Within PET-OMAD-S (machine-learned potential), rhombohedral Nb₃Mo₄ [#166] is found to have a G_VRH of 73.58 GPa, a modulus of elasticity (Hill average) of 197.8 GPa, an elastic modulus C11 of 304.8 GPa, an elastic modulus C12 of 156.9 GPa, an elastic modulus C13 of 174.9 GPa and an elastic modulus C33 of 279.0 GPa.
Within PBEsol, Rb2LuSbTe4 [P2/m] (remark: doubtful) is found to have a static dielectric constant of 21.3.
Within TPSS, tetragonal CdSc₃Ag₂ [#123] is found to have a mean atomic volume of 20.5 Å³ per atom.
brownmillerite barium indate (under biaxial strain of +2% in the (001) plane) was studied in r2SCAN (remark: doubtful), where its ε∞ (isotropic average) equals 4.192 and its orientationally averaged refractive index in the long-wavelength limit equals 2.047.
tetragonal Ta₃Ti₃N₄ [#99] was studied in v2-sregTM, where its D(E) averaged from about 0.2 eV below to about 0.2 eV above EF equals 0.481 states/eV per atom.
monoclinic P₂S [#12] was studied in LDA (remark: doubtful: it relaxed to a cell whose proportions differ from the given one's by over 8%), where its mean atomic volume equals 19.5 Å³ per atom.
Within HSEsol, rhombohedral GaAlB₃N₅ [#160] is found to have a bulk elastic modulus of 293 GPa.
Within r2SCAN, ZnIr2Sn2 [P-3m1] is found to have a basal-plane ρe-ph at 300 K of 13.15 μΩ·cm, a phonon-induced electrical resistivity in the c direction at 300 K of 28.74 μΩ·cm, an electron-phonon coupling parameter of 0.430 and an electronic mean free path at T = 300 K of 8.587 nm.
In the lab, SiC (cubic, F-43m) shows a smallest direct gap of 6.0 eV (300 K). tetragonal silicon carbide [#136] was studied in HSE06, where its calculated direct band gap equals 3.861 eV.
tetragonal NaAgCdGeSe₄ [#82] (+1% [100] uniaxial strain, lateral dimensions fixed) was studied in evGW@r2SCAN, where its calculated energy band gap equals 2.18 eV.
rhombohedral Mg₄RhPd₂Au [#166] was studied in r2SCAN, where its mean atomic volume equals 15.8 Å³ per atom.
Within r2SCAN, rhombohedral BaPtZnIn [#160] is found to have a basal-plane ρe-ph at 300 K of 18.00 μΩ·cm, a phonon-induced electrical resistivity in the c direction at 300 K of 73.04 μΩ·cm, an electron-phonon coupling parameter of 0.291 and an electronic mean free path at T = 300 K of 12.10 nm.